At the r²SCAN+rVV10 level, the band of the symmetric Si-H stretch of SiH3 bonded to Si (one mode per cell) at the reacting site after the step Si2H6(g) → SiH3* + SiH3* (at neighbouring atoms of two dimers in one row (bare Si and bare Ge)) on Si(001)-(2×1) surface terminated with hydrogen except at the reaction site (slab model with a cell area of 2.4 nm²) (remark: the product may have lower forms) shows a harmonic wavenumber of 2190 cm-1, an anharmonic wavenumber (Morse estimate) of 2113 cm-1 and a harmonic wavenumber with D in place of H of 1559 cm-1.
At the rev-vdW-DF2 level, the band of the O-H stretch of OH bonded to Ru and Si (one mode per cell) at the reacting site after the step O-H* + Ru(EtCp)(dmpd) → O-Ru(EtCp)* + Hdmpd (dmpd = 2,4-dimethylpentadienyl) on (101) surface of α-cristobalite SiO2 with 4.9 Q³ silanols/nm² (slab model with a cell area of 1.6 nm²) (remark: such values missed their lab check in r2SCAN+rVV10; the product may have lower forms) shows a harmonic wavenumber of 3670 cm-1.
According to HSE06 at r²SCAN's lattice, C on O's site next to Sn on Hf's site in monoclinic HfO2 [P21/c] (charge +2, at a 3-fold site of O, C1 symmetry, local vibrational mode: the 2nd highest of 3) (remark: its lab check passed, but had no case like this) has a harmonic wavenumber of 1007 cm-1.
At the r2SCAN meta-GGA level, the (Mg_Ga + H_i) complex in hexagonal GaN (charge 0, Cs symmetry, local vibrational mode: the 2nd highest of 4, a bend or wag of H across its bond to N) shows a harmonic wavenumber of 1019 cm-1.
According to r²SCAN+rVV10, a gain peak (mostly the antisymmetric C-H stretch of CH3 bonded to O; the lower in wavenumber of 2 such) in the infrared difference spectrum (after less before, reacting groups only, field normal to the surface, 20 cm-1 line width) of the step N-H* + Hf(MeCp)2Me(OMe) → N-Hf(MeCp)2(OMe)* + CH4 on NH2/NH-terminated β-Si3N4(0001) (6.0 NH2 nm⁻², 6.0 NH nm⁻²) (slab model with a cell area of 1.5 nm²) (remark: such values missed their lab check in r2SCAN+rVV10; the product may have lower forms) has a harmonic wavenumber of 3009 cm-1.
At the HSE06 at r²SCAN's lattice level, As on Si's site next to C on Si's site in 4H-SiC [P63mc] (4H polytype, charge +1, C1 symmetry, local vibrational mode: the highest of 6 found about its light atoms, mostly of atoms other than the defect's C, in a phonon gap) (remark: its lab check passed, but had no case like this; the defect has a further local mode, which wasn't calculated) shows a harmonic wavenumber of 728 cm-1.
At the r2SCAN meta-GGA level, the (Mg_Ga + H_i) complex in monoclinic Ga2O3 (charge 0, at a 6-fold site of Ga, C1 symmetry, local vibrational mode: the highest of 2, mainly a stretch of O-H) (remark: rough, as the stretch pulls hard on its neighbours) shows a harmonic wavenumber of 3460 cm-1, a harmonic wavenumber (D in place of the defect's H) of 2518 cm-1 and a harmonic wavenumber (¹⁸O in place of ¹⁶O at an O 0.98 Å from the defect's H) of 3449 cm-1.
According to HSE06-D3(BJ), the band of the O-H stretch of hydrogen-bonded OH bonded to two Al (the 2nd highest in wavenumber of 3 such; one mode per cell) at the reacting site after the step O-H* + SiMe3Cl → O-SiMe3* + HCl on OH-terminated α-Al2O3(0001) with 15.3 bridging OH nm⁻² (slab model with a cell area of 1.4 nm²) (remark: such values missed their lab check in r2SCAN+rVV10; the product may have lower forms) has a harmonic wavenumber of 3845 cm-1.